Calculated properties

Crystal; Space group; System; Theory; Result; expt.
ordered In0.5Al0.5GaS3; Cm; ε = +1.5% along [010], all other strain components zero; PBEsol; "⟨dNN⟩ 2.325 Å; min. Al–1NN distance 2.389 Å; maximum distance from Al to its first-shell neighbors 2.552 Å"; -
PbFCl; P6_3/mmc; -; PBE; "lowest Γ-point phonon frequency excluding acoustic modes (imaginary reported as negative) 23.89 cm-1; mean high-frequency relative permittivity 4.536; long-wavelength refractive index n∞ averaged over polarisation directions 2.130; linear birefringence (e-ray index minus o-ray index) -0.001"; PbFCl (matlockite, P4/nmm): refractive index 2.1 (at 589 nm)
PbSi5C3Ge3; Cm; -; SevenNet-0 (machine-learned potential); enthalpy of formation 0.23 eV/atom; -
VNb3C2; P3m1; +3% shear deformation between [1-100] and [11-20]; HSE06; calculated bandgap energy 0.00 eV; -